Computed values

According to LC-ωPBE-D3(BJ)/SMD//B3LYP-D4, the Si–H bond-breaking reaction of SiH3-H with HF in water (3 added explicit waters, c(etchant) = 1 mol/L, along the associative path) (remark: this method missed its lab check) has a Gibbs free energy of association of the separated reactants into the reactant complex at 25 °C of 24.7 kJ/mol, a ΔG(separated reactants → intermediate adduct) at 25 °C of 83.2 kJ/mol and a relative Gibbs energy of the post-reaction complex (25 °C, separated reactants as zero) of -42.1 kJ/mol.

According to r2SCAN, an interstitial nitrogen atom in copper [Fm-3m] (108-atom host supercell) has a N Bader charge of -1.20 e, a nearest N–Cu separation of 1.92 Å, a N coordination number (CN) of 6, a relaxation volume ΔV_rel of 10.0 Å^3 and a hydrostatic component of the elastic dipole, Tr(P)/3 of 10.2 eV.

At the harmonic transition-state theory on optB88-vdW//rev-vdW-DF2 level, cyclo[CH(O)CH2CH2CHCHCH2CH2CH]* → cyclo[CCH2CH2CH(O)CHCH2CH2CH]* + H* on Rh(211) (remark: the same calculation in rev-vdW-DF2 missed its lab check on barriers) shows a log10 of the forward rate constant in s⁻¹ at 200 °C of 9.2, a log10 of the forward rate constant in s⁻¹ at 300 °C of 9.8, a log10 of the forward rate constant in s⁻¹ at 400 °C of 10.3 and a log10 of the reverse rate coefficient in s⁻¹ per surface site at 300 °C, for unit coverages of the reacting species of 7.0.

According to LAK on r2SCAN geometries, a Ga atom (bonded to 5 O; 3.18 Å from the defect) at interstitial H (charge -1; as H on metal; nearest metals Ga at 1.6 Å, In at 2.5 Å, In at 2.8 Å, In at 3.1 Å and Ga at 3.2 Å) in InGaZnO4 with an amorphous structure (remark: such values missed their lab check; a learned potential made the glass; usually not the lowest form at this charge) has a ⁷¹Ga quadrupolar coupling constant C_Q of -6.4 MHz.

At the r2SCAN+rVV10 level, one Ar atom in organosilicate glass (SiCOH) with two methyl groups to three Si (modelled as Si27C18O45H54) (at one cell's bottleneck, centred 1.71 Å from the nearest atom of the undisturbed glass, closest contact Ar to H 2.58 Å, at the transition state) (remark: the glass is a bond-switching model) shows a maximum guest harmonic frequency in the frozen-host approximation of 90 1/cm and a rigid-host harmonic frequency ω of guest mode 2 (in descending order of frequency) of 60 1/cm.

According to r2SCAN + harmonic transition-state theory, an interface-adjacent O vacancy in the Al2O3/In0.5Ga0.5As(001) heterostructure with a cation-terminated In0.5Ga0.5As surface (0.1 Å into the In0.5Ga0.5As from interface 1, the upper cation-terminated (001) face of In0.5Ga0.5As against Al2O3, total charge +2, reaction: H in the O vacancy + H on a nearby anion → the vacancy + H2) (remark: one path at one site in one model; the products have a lower arrangement; only H's modes are counted, with one too many at the saddle; no tunnelling; not checked against measurements) has a reverse H/D kinetic isotope effect at 125 °C of 1.4 and a reverse H/D kinetic isotope effect at 400 °C of 1.3.

According to rev-vdW-DF2, an adlayer of CN on N-terminated ε-TaN(10-11) (1.12 nm² cell) (remark: not checked against measurements; the surface itself rearranges; a forced packing, past saturation) has a coverage-dependent average formation energy per adsorbate, θ = 12.5 nm⁻², relative to CH4, NH3 and H2 in the gas phase of 2.81 eV.

At the optB88-vdW//rev-vdW-DF2 level, SiH4 on Cl-precovered Ru(0001) (6.9 Cl/nm²) (lateral cell area: 1.02 nm²) (remark: the same calculation in rev-vdW-DF2 missed its lab check on clean surfaces; it may split as it lands) shows an energy of adsorption (negative = exothermic) of -0.90 eV.

At the HSE06 on r2SCAN geometries (VASP) level, S_As at the (111) intrinsic stacking fault in gallium arsenide [F-43m] (q = +1) (remark: not checked against measurements; uncertain by about 0.005 eV from the potential step across the fault) shows a dopant segregation energy at the site closest to the fault plane, taken from the side of the polar fault with the lower dopant energy, negative values meaning segregation is favored of -0.016 eV.

According to DD-r2SCAN, an indium dopant on a tin site in tetragonal rutile tin dioxide (lowest-energy configuration for each charge state) (remark: the supercell may bias an open shell's anisotropy; not checked against measurements) has a P_min (q = 0), lowest principal value of the elastic dipole tensor Pij (P > 0 for expansion) of 4.2 eV, a median of the three elastic dipole tensor eigenvalues for the defect with charge 0 (positive when the crystal tends to expand) of 8.8 eV and an elastic dipole tensor, max. principal value (q = 0, > 0 for expansion) of 11.3 eV.

According to r2SCAN+rVV10, the reaction Si-Si + NH3 → Si-NH2 + H-Si of one molecule with one Si-Si bond in a-SiC:H with 42 at.% H (modeled as Si40C44H60) (local environment of one typical 2.31 Å bond: 1 H, 2 C and 1 Si around the attacked Si, 2 C and 2 Si around the departing Si, with angles of 103°, 113° and 114° to the bond at the latter) (remark: not checked against measurements; the glass is a bond-switching model) has a pre-reaction complex (PRC) formation energy from the free gas molecule and the empty glass host of -0.08 eV.

According to HSE06+rVV10 on r2SCAN+rVV10 geometries, single Mo atom on freestanding pristine monolayer 1H-WSe2 (remark: the same calculation in r2SCAN+rVV10 missed its lab check; a lower state that displaces an atom of the sheet isn't counted) has an adsorption energy at the most stable site, relative to the isolated atom (positive = bound) of 1.24 eV.

According to HSE06 on r2SCAN geometries, an O atom (bonded to 1 In and 3 Zn; 2.86 Å from the defect) at an O vacancy (charge 0; the missing O was bonded to 2 In and 2 Zn; nearest metals In at 2.0 Å, Zn at 2.0 Å, Zn at 2.1 Å, In at 2.4 Å and Zn at 3.4 Å) in amorphous In-Zn oxide (In:Zn = 1:2) (remark: such values missed their lab check; a learned potential made the glass; it may ionize in a larger cell; the sign means little, as η is near 1) has a C_Q(¹⁷O) of -2.08 MHz.

At the r2SCAN-D4/SMD//B3LYP-D4 level, the aqueous oxidation of the Si-H bond of Si(SiH3)(PH2)(OH)-H (a cluster model of silicon with phosphorus) by H2O2 (3 further explicit waters, etchant at 1 mol/L, an alternative to the lowest path found, multistep oxidation) (remark: this method missed its lab check) shows a maximum Gibbs energy rise from the reactants or any minimum to a later transition state at 25 °C of 70.0 kJ/mol.

According to r2SCAN+rVV10, SiMe3(NMe2) adsorbed on bare α-MoO3(010) (non-dissociative adsorption, θ = 0.77 nm⁻²) (remark: not checked against measurements; the gap nearly closes, so it's sensitive to the cell and method; at best metastable, as a reacted form is lower in r2SCAN+rVV10) has an adsorption energy, defined as E(adsorbate/surface) − E(surface) − E(free adsorbate) of -0.74 eV.

According to rev-vdW-DF2//r2SCAN+rVV10, the reaction In* + 3 F* + 2 Hhfac(g) → In vacancy + InF(hfac)2(g) + 2 HF(g) at a top In atom (originally bonded to 3 O and 3 F) on fluorine-terminated bixbyite-type In2O3(111) with a F surface density of 3.4 nm⁻² (A = 1.78 nm² per surface cell) (remark: r2SCAN+rVV10 missed its lab check on which materials etch) has an overall reaction energy, normalized per atom removed of 4.50 eV.

At the RPBE//rev-vdW-DF2 level, the reaction Ru(tmm)(CO)2* → Ru(CO)2* + tmm* on Ru/Si-terminated CsCl-type RuSi(110) (tmm: trimethylenemethane) (remark: close to its periodic image, so may depend on the cell's size) shows an ETS − EIS, with the adsorbed reactant as initial state of 1.15 eV.

At the scalar-relativistic r2SCAN level, an isolated neutral V–Os atom pair (most stable electronic state found) shows an E(next) − E(lowest) for the electron configurations found at R = 0.7 Å of 0.56 eV, an E(next) − E(lowest) for the electron configurations found at R = 0.8 Å of 0.73 eV, an E(next) − E(lowest) for the electron configurations found at R = 0.9 Å of 0.68 eV, an E(next) − E(lowest) for the electron configurations found at R = 1 Å of 0.57 eV, an E(next) − E(lowest) for the electron configurations found at R = 1.1 Å of 0.37 eV and an E(next) − E(lowest) for the electron configurations found at R = 1.2 Å of 0.09 eV.

According to B2GP-PLYP-D3(BJ)//ωB97X-D3(BJ), the gas-phase dissociative ionization e⁻ + WHF → WH⁺ + F + 2 e⁻ (remark: not checked against measurements) has a thermochemical reaction threshold ΔE(0 K) of 13.59 eV.

At the rev-vdW-DF2 level, an ordered monolayer of the alkene C8H8 (Si-H* + R-CH=CH2 → Si-CH2CH2R*, R = phenyl) on H-capped Si(111) (every first-layer Si bearing a single H) (grafting density 3.91 molecules/nm², 2 per simulation cell) (remark: this kind of calculation missed its lab check; such tilts were far too large) shows an average angle between the molecular tails and the surface normal of 20.5 deg.

According to rev-vdW-DF2, a bilayer of PtSSe (S-Pt-Se from the bottom) on H-MoTe2 in AbA CbA stacking (sites lettered from the bottom, anions in capitals, strained to a common lattice) (remark: not checked against measurements) has a computed band gap Eg of 0.53 eV.

According to r2SCAN+rVV10, SiMe2Cl2 adsorbed on bare α-Al2O3(0001) (non-dissociative adsorption, θ = 0.73 nm⁻²) (remark: at best metastable, as a reacted form is lower in r2SCAN+rVV10) has a distortion energy of the surface on adsorption of 0.24 eV, an E(adsorbate in adsorbed geometry) − E(relaxed free adsorbate) of 0.09 eV, an interaction energy (E_int) of the distorted fragments, adsorbate and surface of -1.41 eV and a non-local van der Waals contribution to the adsorption energy of -0.35 eV.

At the r2SCAN level, a Zn atom (neighbours O at 1.85, 1.96 and 2.06 Å; nearest metal Zn at 2.57 Å; 1.89 Å from the defect) with the most spin in its sphere at an O vacancy (charge +1; the missing O was bonded to 1 In, 1 Ga and 2 Zn; nearest metals Zn at 1.9 Å, Zn at 1.9 Å, Ga at 2.0 Å, In at 2.4 Å and In at 3.3 Å) in amorphous multicomponent oxide with In, Ga and Zn cations in a mole ratio of 2:3:1 (remark: a learned potential made the glass; the structure isn't a minimum in HSE06; this form is never the stable one in HSE06) shows a l = 0 component of the spin population in the atom's PAW augmentation sphere of 0.059 electrons, an α minus β p-electron population in the atom's PAW sphere of 0.064 electrons and an on-site d spin population (PAW sphere) of 0.007 electrons.

At the r2SCAN+rVV10 level, the reaction [C2F3O2]* + MoO2Cl2 → Cl* + [C2F3O2]MoO2Cl* at a full inhibitor layer of CF3COOH (bound by CF3COOH → C2O2F3* + ½ H2; 5.6 per nm²) on bare TiN(100) slab (slab cell with a surface area of 1.78 nm²) (remark: not checked against measurements; from a constrained structure, not a true saddle) shows a transition-state energy relative to the separated reactants of 2.91 eV and an activation barrier relative to the adsorbed state of 3.21 eV.